DFT results

- tetragonal Mo-Pt compound MoPt3 (I4/mmm, no. 139), neutral Pt monovacancy (site 2 of 2), supercell size: 36 atoms, chemical potential limit: Pt-rich: r²SCAN formation energy 1.86 eV
- hexagonal ytterbium platinum boride (YbPt2B) (P6222, no. 180), neutral Yb monovacancy, 36-atom simulation cell: rev-vdW-DF2 density of states within about 0.4 eV of the Fermi level 0.387 states/eV per atom
- Sc2Pt9Ni (P4/mmm), Ta substituting for Sc, 1 in 4: GGA-PBEsol (remark: doubtful) net spin moment of the cell 2.536 μB, largest spin moment on one atom 0.722 μB
- CrWN2 (Pmm2), Nb substituting for W, under -1.6% of biaxial strain in the (001) plane ({10-10} on the underlying hexagonal axes), 12.5% Nb: GGA-PBEsol density of states within about 0.4 eV of the Fermi level 0.592 states/eV per atom
- Cs3K3H4F2 (C2): BLYP (remark: doubtful: it includes the strain energy of another functional's geometry) formation energy -1.05 eV per atom
- LiNbO3-type ZnTiO3 (R3c), Zr substituting for Ti, 1 in 8: DSH calculated widest gap near the Fermi level 5.683 eV, calculated gap between filled and empty levels 5.683 eV; vs experimental value: undoped ZnTiO3 (R-3): band gap = 3.1 eV
- orthorhombic barium aluminum germanide (Ba7Al4Ge9) (Fmm2, no. 42), neutral Ge monovacancy (site 3 of 5), 40-atom simulation cell: r²SCAN density of states within about 0.4 eV of the Fermi level 0.318 states/eV per atom
- triclinic potassium bismuth oxide (K3BiO4) (P-1, no. 2), neutral K monovacancy (site 1 of 3), vs. pure elements, 32 atoms/cell: GGA-PBEsol formation energy 3.85 eV